Simulation summary

Formula	Symmetry	Functional	Result	experiment
orthorhombic Ag3TeSe4	Imma, No. 74	mBEEF	DOS within ~0.4 eV of E_F 0.453 states/eV per atom	-
cubic PuSb	Pm-3m, No. 221	TM	DOS within ~0.2 eV of E_F 2.770 states/eV per atom; average Fermi velocity 1.340 10⁵ m/s; spin polarization P close to the Fermi level 60.36 %; largest local spin magnetic moment μ_spin 5.312 Bohr magnetons	PuSb (Fm-3m): ordered moment = 0.63 μB (for Pu)
trigonal ordered Sn0.5625Si0.4375	P3m1, No. 156	DFT-r2SCAN	unit cell dimension a 4.275 Å; unit-cell parameter c 28.39 Å; theoretical density 4.674 g/cm^3; average distance from each atom to its closest neighbor 2.582 Å; smallest first-neighbour distance of silicon 2.349 Å; longest Si bond length in the first coordination shell 2.634 Å	-
hexagonal Zr3N	P6322, No. 182	SevenNet-0 (machine-learned potential)	V/N 18.3 A^3/atom	-